Simulation summary

Within r2SCAN shifted to the HSE06 gap, Li2(BF4)F (I41/amd, #141) is found to have a long-wavelength refractive index of 1.35, an optical permittivity ε_opt of 1.81, a n(589 nm) of 1.35, a long-wavelength birefringence of 0.009, a Δn at 589 nm of 0.009 and a V-number of 150.

C12H6O4·2H2O (P-1, #2) was studied in r2SCAN+rVV10 shifted to the HSE06 gap, where its long-wavelength refractive index equals 1.89, its optical permittivity ε_opt equals 3.59, its n(589 nm) equals 2.02, its long-wavelength birefringence equals 0.855, its Δn at 589 nm equals 1.087 and its direct optical absorption onset E_onset at 1 μm⁻¹ equals 3.66 eV.

Within r2SCAN shifted to the HSE06 gap, cubic antiperovskite Ca3PbO is found to have a long-wavelength refractive index of 4.00, an optical permittivity ε_opt of 16.0, a n(589 nm) of 3.40, a direct optical absorption onset E_onset at 1 μm⁻¹ of 0.41 eV, a computed absorption edge offset above E_g of 0.00 eV and a direct optical absorption onset E_onset at 10 μm⁻¹ of 1.10 eV.

RbBaUSe4 (rubidium barium uranium selenide) (I4mm, #107) was studied in r2SCAN+rVV10 shifted to the HSE06 gap, where its long-wavelength refractive index equals 2.50, its optical permittivity ε_opt equals 6.26, its n(589 nm) equals 3.41, its long-wavelength birefringence equals 0.020, its Δn at 589 nm equals 0.836 and its direct optical absorption onset E_onset at 1 μm⁻¹ equals 1.72 eV.

Sr6Bi2PN (P21/c, #14) was studied in r2SCAN shifted to the HSE06 gap + SOC, where its long-wavelength refractive index equals 3.05, its optical permittivity ε_opt equals 9.31, its n(589 nm) equals 3.63, its long-wavelength birefringence equals 0.038, its Δn at 589 nm equals 0.026 and its direct optical absorption onset E_onset at 1 μm⁻¹ equals 0.84 eV.

As measured, Na2SbF5 (P212121) has a refractive index of 1.435 (at 589 nm, least principal value). Within r2SCAN shifted to the HSE06 gap, sodium pentafluoroantimonate (P212121, #19) is found to have a long-wavelength refractive index of 1.51, an optical permittivity ε_opt of 2.27, a n(589 nm) of 1.53, a long-wavelength birefringence of 0.049, a Δn at 589 nm of 0.053 and a V-number of 39.

Within r2SCAN shifted to the HSE06 gap, SrGaSbO5 (C2/c, #15) is found to have a long-wavelength refractive index of 1.82, an optical permittivity ε_opt of 3.30, a n(589 nm) of 1.84, a long-wavelength birefringence of 0.032, a Δn at 589 nm of 0.032 and a V-number of 41.

Within r2SCAN+U shifted to the HSE06 gap, Sr2AlWO6 (strontium aluminum tungsten oxide) (I4/mmm, #139) is found to have a long-wavelength refractive index of 2.12, an optical permittivity ε_opt of 4.51, a n(589 nm) of 2.21, a long-wavelength birefringence of 0.066, a Δn at 589 nm of 0.039 and a direct optical absorption onset E_onset at 1 μm⁻¹ of 2.84 eV.

FeTeBr7 (P1) was studied in r2SCAN+U+rVV10 shifted to the HSE06 gap, where its long-wavelength refractive index equals 2.19, its optical permittivity ε_opt equals 4.79, its n(589 nm) equals 2.38, its long-wavelength birefringence equals 0.050, its Δn at 589 nm equals 0.065 and its V-number equals 6.3.

Within r2SCAN+U shifted to the HSE06 gap, FrMn4O8 (francium manganese oxide) (C2/m, #12) is found to have a long-wavelength refractive index of 2.05, an optical permittivity ε_opt of 4.21, a n(589 nm) of 2.21, a long-wavelength birefringence of 0.417, a Δn at 589 nm of 0.613 and a direct optical absorption onset E_onset at 1 μm⁻¹ of 2.28 eV.

Within r2SCAN+rVV10 shifted to the HSE06 gap, BaHCl3 (P21/c) is found to have a long-wavelength refractive index of 1.72, an optical permittivity ε_opt of 2.97, a n(589 nm) of 1.75, a long-wavelength birefringence of 0.134, a Δn at 589 nm of 0.143 and a V-number of 46.

Within r2SCAN shifted to the HSE06 gap + SOC, Cs3Na2NpS6 (cesium sodium neptunium sulfide) (C2/m, #12) is found to have a long-wavelength refractive index of 2.28, an optical permittivity ε_opt of 5.18, a n(589 nm) of 2.37, a long-wavelength birefringence of 0.031, a Δn at 589 nm of 0.124 and a direct optical absorption onset E_onset at 1 μm⁻¹ of 1.60 eV.

Within r2SCAN+U+rVV10 shifted to the HSE06 gap, MnNbCl6 (manganese niobium chloride) (C2/c, #15) is found to have a long-wavelength refractive index of 2.01, an optical permittivity ε_opt of 4.03, a n(589 nm) of 1.77, a long-wavelength birefringence of 0.133, a Δn at 589 nm of 0.348 and a direct optical absorption onset E_onset at 1 μm⁻¹ of 1.64 eV.

Cs2TiGe3O9 (P63/m) was studied in r2SCAN shifted to the HSE06 gap, where its long-wavelength refractive index equals 1.81, its optical permittivity ε_opt equals 3.26, its n(589 nm) equals 1.84, its long-wavelength birefringence equals 0.067, its Δn at 589 nm equals 0.075 and its V-number equals 35.

Within r2SCAN+rVV10 shifted to the HSE06 gap, C19H16AuClN2 (Cc, #9) is found to have a long-wavelength refractive index of 1.87, an optical permittivity ε_opt of 3.49, a n(589 nm) of 1.94, a long-wavelength birefringence of 0.248, a Δn at 589 nm of 0.311 and a V-number of 16.

C10H8N14Zn (P-1, #2) was studied in r2SCAN+rVV10 shifted to the HSE06 gap, where its long-wavelength refractive index equals 1.88, its optical permittivity ε_opt equals 3.55, its n(589 nm) equals 1.95, its long-wavelength birefringence equals 0.533, its Δn at 589 nm equals 0.599 and its V-number equals 19.

Ga2TeSe2 (Cc, #9) was studied in r2SCAN+rVV10 shifted to the HSE06 gap, where its long-wavelength refractive index equals 2.72, its optical permittivity ε_opt equals 7.38, its n(589 nm) equals 3.03, its long-wavelength birefringence equals 0.065, its Δn at 589 nm equals 0.134 and its direct optical absorption onset E_onset at 1 μm⁻¹ equals 2.25 eV.

K2PbCl4 (Pbam) was studied in r2SCAN+rVV10 shifted to the HSE06 gap, where its long-wavelength refractive index equals 1.76, its optical permittivity ε_opt equals 3.11, its n(589 nm) equals 1.80, its long-wavelength birefringence equals 0.030, its Δn at 589 nm equals 0.034 and its V-number equals 27.

Y3ONS2 (C2/m, #12) was studied in r2SCAN shifted to the HSE06 gap, where its long-wavelength refractive index equals 2.30, its optical permittivity ε_opt equals 5.28, its n(589 nm) equals 2.39, its long-wavelength birefringence equals 0.029, its Δn at 589 nm equals 0.034 and its V-number equals 18.

HgOsCl6 (mercury osmium chloride) (C2/c, #15) was studied in r2SCAN+rVV10 shifted to the HSE06 gap, where its long-wavelength refractive index equals 2.19, its optical permittivity ε_opt equals 4.78, its n(589 nm) equals 2.37, its long-wavelength birefringence equals 0.273, its Δn at 589 nm equals 0.433 and its direct optical absorption onset E_onset at 1 μm⁻¹ equals 1.89 eV.

yttrium orthoscandate (P63/mmc, #194) was studied in r2SCAN shifted to the HSE06 gap, where its long-wavelength refractive index equals 1.92, its optical permittivity ε_opt equals 3.68, its n(589 nm) equals 1.95, its long-wavelength birefringence equals 0.005, its Δn at 589 nm equals 0.004 and its V-number equals 43.

FrPbCl3 (francium lead chloride) (P4/mbm, #127) was studied in r2SCAN+rVV10 shifted to the HSE06 gap, where its long-wavelength refractive index equals 1.93, its optical permittivity ε_opt equals 3.74, its n(589 nm) equals 2.02, its long-wavelength birefringence equals 0.025, its Δn at 589 nm equals 0.041 and its V-number equals 12.

Within r2SCAN+U shifted to the HSE06 gap, BiFe2GaO6 (C2/c) is found to have a long-wavelength refractive index of 2.13, an optical permittivity ε_opt of 4.52, a n(589 nm) of 2.21, a long-wavelength birefringence of 0.130, a Δn at 589 nm of 0.133 and a V-number of 17.

Within r2SCAN shifted to the HSE06 gap, Zn2Ta2O7 (zinc tantalum oxide) (C2/m, #12) is found to have a long-wavelength refractive index of 1.93, an optical permittivity ε_opt of 3.72, a n(589 nm) of 1.96, a long-wavelength birefringence of 0.084, a Δn at 589 nm of 0.089 and a V-number of 38.